Sr2NiCuAs2 (P-6m2), neutral Cu vacancy, 24-atom cell by BEEF-vdW (remark: doubtful) -> DOS within ~0.4 eV of EF 0.570 states/eV per atom
Al3Co2Ir (P4/mmm) by HSE06 -> DOS within ~0.4 eV of EF 0.221 states/eV per atom, DOS spin polarization near EF 14.28 %, largest atomic spin magnetic moment 0.826 μ_B
Pd3Rh (I4/mmm) by HSE06 -> DOS within ~0.4 eV of EF 0.577 states/eV per atom, DOS spin polarization near EF -70.54 %, largest atomic spin magnetic moment 1.586 μ_B
Y2Ni3ZnGa4 (P-4m2), neutral Ni-on-Y antisite, 30-atom cell by r2SCAN -> DOS within ~0.4 eV of EF 0.599 states/eV per atom
Cr3Si-type PtTi3, point defect Be_Pt, 1 in 8 by LDA -> DOS within ~0.4 eV of EF 1.260 states/eV per atom
AgRhF6 (R-3) by PBEsol -> DOS within ~0.4 eV of EF 0.660 states/eV per atom, DOS spin polarization near EF -46.97 %, largest atomic spin magnetic moment 0.806 μ_B
ordered W0.5Mo0.5Rh (Pmm2), neutral point defect V_Rh (site 2 of 2), 32-atom cell by PBEsol -> DOS within ~0.4 eV of EF 0.797 states/eV per atom
IrRh4Cu2 (Imm2) by r2SCAN -> DOS within ~0.4 eV of EF 1.156 states/eV per atom
TiNb7 (I4/mmm) by r2SCAN+SOC -> DOS within ~0.4 eV of EF 1.463 states/eV per atom
InPd3Sr2Ge4 (C222), point defect Sb_Ge (site 2 of 3), 1 in 12 by LDA -> DOS within ~0.4 eV of EF 0.424 states/eV per atom
WCo3Ni4 (I4/mmm) by r2SCAN+rVV10 -> DOS within ~0.4 eV of EF 0.792 states/eV per atom, DOS spin polarization near EF -42.69 %, largest atomic spin magnetic moment 2.081 μ_B
Sn3Ni2IrLa3 (P31m) by HSE06 -> DOS within ~0.4 eV of EF 0.344 states/eV per atom
Ni6SiS2 (I4mm), neutral point defect B_i, 36-atom cell by r2SCAN -> DOS within ~0.4 eV of EF 0.555 states/eV per atom
Al5CuTi4 (P3m1) by r2SCAN+D3(BJ)-ATM -> DOS within ~0.4 eV of EF 0.681 states/eV per atom
Mo3Nb2Ti (P4/mmm), point defect Ta_Nb, 1 in 8 by r2SCAN -> DOS within ~0.4 eV of EF 1.032 states/eV per atom
La6Sb2AsTe3 (P-1) by r2SCAN -> DOS within ~0.4 eV of EF 0.442 states/eV per atom
HfAs (R3m), neutral Hf interstitial, 28-atom cell by PBEsol -> DOS within ~0.4 eV of EF 0.438 states/eV per atom
Sn2CeMg (I-42m) by r2SCAN -> DOS within ~0.4 eV of EF 1.153 states/eV per atom, DOS spin polarization near EF 75.03 %, largest atomic spin magnetic moment 0.904 μ_B
BaCuO2 (barium cuprate) (P4/mmm), point defect F_O, 1 in 16 by optB88-vdW -> DOS within ~0.4 eV of EF 0.236 states/eV per atom
AlGa3N3As (Pm), point defect Hg_Ga (site 4 of 6), 1 in 12 by HSE12s -> DOS within ~0.4 eV of EF 0.036 states/eV per atom
Rh5MnSe8 (I-4m2), point defect Mo_Rh (4-fold site), 1 in 10 by PBEsol (remark: doubtful) -> DOS within ~0.4 eV of EF 0.533 states/eV per atom, DOS spin polarization near EF -9.28 %, net magnetic moment of the simulation cell (spin only) 5.183 μ_B, largest atomic spin magnetic moment 3.386 μ_B
GaZn4Au (P4/mmm), point defect Ge_Ga, 1 in 4 by HSE06 -> DOS within ~0.4 eV of EF 0.200 states/eV per atom
ZnCuNiSr (R3m), point defect Mn_Ni, 1 in 8 by PBEsol -> DOS within ~0.4 eV of EF 0.530 states/eV per atom, DOS spin polarization near EF -6.78 %, net magnetic moment of the simulation cell (spin only) 3.682 μ_B, largest atomic spin magnetic moment 3.438 μ_B
Nb5WC2N4 (Imm2), Ta substituting for Nb (site 1 of 3), 1 in 10 by TM -> DOS within ~0.4 eV of EF 0.326 states/eV per atom